DFT-LDA gives monoclinic Nb6V4CrFe in C2/m (remark: doubtful: it includes the strain energy of another functional's geometry) an energy of mixing from Nb3V2Cr and Nb3V2Fe in the Cmmm structure of -2.479 meV/atom.
r2SCAN meta-GGA gives Sc2GeS in R-3m a density of states within about 0.2 eV of the Fermi level of 0.223 states/eV per atom and a mean Fermi velocity of 5.170 10⁵ m/s.
r2SCAN meta-GGA gives rhombohedral Os4Si3Ge in R3 (in the V4Si3Ge lattice) a calculated band gap of 0.55 eV.
r2SCAN meta-GGA predicts that orthorhombic CuPt4 in Fmmm has a volume of 14.6 Å³/atom.